DFT results

Task: estimate the DFT-HSE06 result for PbAg2Se2 in P-3m1, trigonal.
Answer: mass per unit volume 7.780 g/cc, average nearest-neighbor distance ⟨d_NN⟩ 2.829 Å, unit-cell parameter a 4.430 Å, lattice parameter c 7.293 Å and Pb-site bond length averaged over the 6 nearest neighbours 3.094 Å